First-principles data

YCI in C2/m / DFT (r2SCAN) (remark: doubtful: it includes the strain energy of another functional's geometry) / ΔE$_f$ -1.2 eV per atom
NbNO in C2/m / MACE-MPA-0+D3(BJ) (machine-learned potential) / ΔE$_f$ -1.7 eV per atom
Al5P2As3 in R3m / SevenNet-0 (machine-learned potential) / ΔE$_f$ -0.6 eV per atom
MnSbSe$_2$I in C2/m / MACE-MPA-0 (machine-learned potential) / ΔE$_f$ -0.4 eV per atom
Ta$_4$Ti$_2$NbVB$_8$ in C2/m / WC (remark: doubtful: it includes the strain energy of another functional's geometry) / ΔE$_f$ -0.6 eV per atom
scandium tantalate (ScTaO$_4$) in P2$_1$ / DFT (LDA) (remark: doubtful: it includes the strain energy of another functional's geometry) / ΔE$_f$ -3.6 eV per atom
TiWCN in P3m1 / DFT-PBEsol (remark: doubtful: it includes the strain energy of another functional's geometry) / ΔE$_f$ -0.8 eV per atom
LuNi$_4$P$_2$ in P4$_2$/mnm / DFT-PBEsol / ΔE$_f$ -0.9 eV per atom